Simulation summary

## Si–Cl bond cleavage by OH⁻ in aqueous solution in the Si(OSiH₃)(OH)₂-Cl cluster model of SiO₂ with residual Cl, 3 further explicit waters, etchant at 1 mol/L, direct path with no adduct
DLPNO-CCSD(T)/CBS//B3LYP-D4 plus ωB97M-V/SMD solvation results
remark: this method missed its lab check; the change with temperature is unreliable
log10 of the reaction rate per bond in 1/s from the Eyring equation at 80 °C with 1 M etchant: 5.0